compound	symmetry	case	method	remark	result
CoVSi	Pnma	-	DFT-PBE	-	density of states within about 0.4 eV of the Fermi level 0.789 states/eV per atom
PbBr2	Cmce	sheet, 1 ML	DFT-PBE	-	electron affinity 4.19 eV
ScSbTe3	P2/m	-	r2SCAN+rVV10	doubtful: it includes the strain energy of another functional's geometry	formation energy -0.76 eV/atom
SiGe(11-20) surface	P-6m2	H-terminated 5.9 Å slab	DFT-PBE	-	ionization energy 5.07 eV